Calculated properties

crystal & symmetry & system & method & remark & result \\
\hline
Ba$_{2}$Sr$_{3}$As$_{4}$ & P2$_{1}$/c & C incorporated on the As sublattice, site 4e at 0.0 0.11 0.61 & r2SCAN+rVV10 with HSE06 band edges & - & number of unpaired electrons per defect of charge +1 2; number of unpaired electrons per defect of charge 0 1; number of unpaired electrons per defect of charge -1 0.00 \\
La4Pt2Bi & Cmcm & (010) surface, ending in half a plane of La over La & r2SCAN meta-GGA & - & electron work function 2.7 eV \\
Tl$_{3}$Cu$_{3}$Ta$_{2}$S$_{8}$ & C2 & H interstitial & r2SCAN+rVV10 with HSE06 band edges & - & charge-state transition level (+/-) referenced to the VBM 1.52 eV; charge-state transition level (+/-) under the CBM 1.10 eV \\
ZrCrSi$_{2}$ & Pbam & neutral Cr-site vacancy, site 8i at 0.08 0.75 0.25, Cr-rich & r2SCAN meta-GGA & - & defect formation energy (no ionic relaxation) 1.90 eV; change in total magnetic moment 1.6 Bohr magnetons \\
ferroelectric orthorhombic zirconium oxide & - & C incorporated on the Zr sublattice & DD-RSH-CAM & - & charge-state transition level (+/0) referenced to the VBM 1.70 eV; charge-state transition level (+/0) under the CBM 4.74 eV; charge-state transition level (0/2-) referenced to the VBM 4.98 eV; charge-state transition level (0/2-) under the CBM 1.46 eV \\
Ca$_{4}$BiPO(110) slab & I4mm & top layer a half-occupied layer of Ca, then Ca$_{2}$BiPO & r2SCAN meta-GGA & - & surface energy γ 0.7 J m-2 \\
Ba$_{2}$SrIrO$_{6}$(001) slab & C2/m & top layer a half-occupied layer of Sr, then O & r2SCAN meta-GGA & - & surface energy γ 1.0 J m-2 \\
tetradymite-type Sb$_{2}$Te$_{2}$Se & R-3m & native Sb interstitial, in the growth that favours it most & r2SCAN+rVV10 with HSE06 band edges & further charges may be stable & formation energy (charge +3, Fermi level at VBM) 1.00 eV; formation energy (charge +2, Fermi level at VBM) 1.34 eV; formation energy (charge +1, Fermi level at VBM) 1.68 eV; formation energy (charge 0, Fermi level at VBM) 2.03 eV \\
NbMn2P12 & C2/c & (001) surface, ending in P over Mn, from the bulk band edges & r2SCAN meta-GGA & - & electron affinity (EA) 4.7 eV \\
double perovskite NaCa$_{2}$IO$_{6}$ & - & N incorporated on the O sublattice, site 4e at 0.18 0.17 0.45, in equilibrium with the phases into which the crystal would decompose & r2SCAN with HSE06 band edges & - & ΔH$_{f}$ (E$_{F}$ = E$_{VBM}$ + E$_{g}$/2) 5.06 eV \\
lithium scandate & I4$_{1}$/amd & N incorporated on the O sublattice, in the growth that favours it most & r2SCAN with HSE06 band edges & - & formation energy (charge +3, Fermi level at VBM) -1.03 eV; formation energy (charge +2, Fermi level at VBM) -0.43 eV; formation energy (charge +1, Fermi level at VBM) 0.80 eV; formation energy (charge 0, Fermi level at VBM) 2.19 eV; formation energy (charge -1, Fermi level at VBM) 4.35 eV \\
TiTa$_{3}$O$_{6}$(10-11) slab & R-3 & top layer O, then O and Ta, from the bulk band edges & HSE06 hybrid DFT & - & electron affinity (EA) 3.5 eV \\
CuGaGeTe$_{4}$(001) slab & I-4 & top layer Ga, then 2 Te, from the bulk band edges & HSE06 hybrid DFT & - & E$_{vac}$ − E$_{VBM}$ 5.1 eV \\
diamond-cubic germanium & - & I substitutional, in the growth that favours it most & r2SCAN with HSE06 band edges & further charges may be stable & ΔH$_{f}$ (E$_{F}$ = E$_{VBM}$ + E$_{g}$/2) 4.71 eV \\
Th$_{6}$Mg$_{23}$(110) slab & Fm-3m & top layer 2 Mg, then 2 Th & r2SCAN meta-GGA & - & electron work function 3.5 eV \\
monoclinic hafnium dioxide & - & complex formed by La incorporated on the Hf sublattice and Lu incorporated on the Hf sublattice & HSE06 hybrid DFT & the host may rearrange around La_Hf–Lu_Hf(+1); the host may rearrange around La_Hf(+1) & E$_{b}$ for La$_\text{Hf}^{•}$ + Lu$_\text{Hf}^{×}$ ⇌ (La$_\text{Hf}$–Lu$_\text{Hf}$)$^{•}$ (isolated defects minus complex) 1.20 eV \\
Sr$_{2}$Hf$_{3}$O$_{8}$(31-1) slab & C2/m & top layer 2 O, then Hf & r2SCAN meta-GGA & - & surface relaxation Δz of the outer O atoms (relative to the slab center, outward positive) -0.06 Å \\
3C-silicon carbide & - & Zn incorporated on the Si sublattice & DD-RSH-CAM & - & charge-state transition level (+/0) referenced to the VBM 0.54 eV; charge-state transition level (+/0) under the CBM 1.92 eV; charge-state transition level (0/-) referenced to the VBM 1.02 eV; charge-state transition level (0/-) under the CBM 1.44 eV; charge-state transition level (-/2-) referenced to the VBM 1.57 eV; charge-state transition level (-/2-) under the CBM 0.88 eV \\
Pt$_{1.5}$Sc$_{1.5}$In & Pm & random solid solution & r2SCAN meta-GGA & The cell didn't keep the structure that is given, since its atoms moved up to 3.9 Å from their sites and it was strained by 8%, so its values are those of a distorted form & E$_{mix}$ -465.8 meV per atom; Ω (regular solution model) -2.484 eV per shared site; spin magnetisation per atom 0.00 Bohr magnetons per atom; mass density 9.87 g/cm³; volume expansion relative to Vegard's rule 3.7 % \\
Sr$_{3}$NiPtO$_{6}$(10-11) slab & R-3c & top layer O, then SrNi, from the bulk band edges & r2SCAN+U & - & E$_{vac}$ − E$_{VBM}$ 4.2 eV \\
cadmium(II) sulfide & P6$_{3}$mc & S-on-Cd antisite, site 2b at 1/3 2/3 0.17 & HSE06 hybrid DFT & - & charge-state transition level (-/2-) referenced to the VBM 1.98 eV; charge-state transition level (-/2-) under the CBM 0.19 eV \\
CaReO4Cl·2H2O & Cmcm & (001) surface, ending in O over CaReO2Cl, from the bulk band edges & r2SCAN meta-GGA & - & E$_{vac}$ − E$_{VBM}$ 7.5 eV \\
Ti2Ga0.75Sn0.25C & P63/mmc & random alloy & r2SCAN meta-GGA & - & E$_{mix}$ -16.3 meV per atom; Ω (regular solution model) -0.347 eV per shared site; mass density 5.66 g/cm³; volume expansion relative to Vegard's rule 0.0 % \\
Na2CuV2O4F6·2H2O & P21/c & (21-1) surface, ending in O2F2 over OFH, from the bulk band edges & r2SCAN meta-GGA & - & E$_{vac}$ − E$_{VBM}$ 6.7 eV \\
ordered CdTe$_{0.75}$S$_{0.25}$(010) slab & Pmn2$_{1}$ & top layer Cd, then Te & r2SCAN+rVV10 & - & surface energy γ 0.4 J m-2 \\
Cu$_{2}$CdSiS$_{4}$(001) slab & I-42m & top layer a half-occupied layer of Cu, then 2 S & r2SCAN meta-GGA & - & surface relaxation Δz of the outer Cu atoms (relative to the slab center, outward positive) -1.02 Å \\
rock-salt PbTe & Fm-3m & Li on Pb's site, in the growth that favours it most & r2SCAN+rVV10 with HSE06 band edges & - & ΔH$_{f}$ (E$_{F}$ = E$_{VBM}$ + E$_{g}$/2) -0.08 eV \\
sulvanite-type Cu3VTe4 & P-43m & F on Te's site & r2SCAN+rVV10 with HSE06 band edges & - & ZPL of the conduction-band-to-defect transition (initial charge state +1) 0.74 eV; Franck-Condon shift d$_{FC}$ for capture of an electron by a center of charge +1 0.06 eV; PL band maximum ħω_max for radiative capture of a CBM electron in charge state +1 0.67 eV; free-to-bound emission linewidth at 300 K (electron capture in charge state +1) 0.13 eV \\
Cu$_{2}$HgSiTe$_{3}$Se(010) slab & Cm & top layer CuTe, then HgSiTeSe, from the bulk band edges & r2SCAN+rVV10 & - & E$_{vac}$ − E$_{VBM}$ 5.1 eV \\
Ca$_{2}$BiFeO$_{6}$(110) slab & C2/m & top layer a half-occupied layer of Bi, then O, from the bulk band edges & r2SCAN+U & - & E$_{vac}$ − E$_{VBM}$ 4.5 eV \\
beta-magnesium diphosphate(11-1) slab & C2/m & top layer a half-occupied layer of O, then a half-occupied layer of O and P, from the bulk band edges & HSE06 hybrid DFT & - & E$_{vac}$ − E$_{VBM}$ 10.1 eV \\
Ba$_{2}$GeAs$_{2}$(010) slab & P2$_{1}$/c & top layer Ba, then Ba and 2 As, from the bulk band edges & HSE06 hybrid DFT & - & E$_{vac}$ − E$_{VBM}$ 2.8 eV \\